According to PBE0-D3(BJ), the gas-phase reaction CrO2(OiPr)2 → CrO2(OiPr) + OiPr has a Cr-O distance to the leaving ligand in the reactant of 1.726 Å, a total Wiberg-Mayer bond order to the leaving ligand of 0.89, a relaxed force constant of the bond that breaks of 429 N/m, a Bader charge on the leaving ligand in the reactant of -0.40 e and an electronic dissociation energy to unrelaxed fragments of 339 kJ/mol.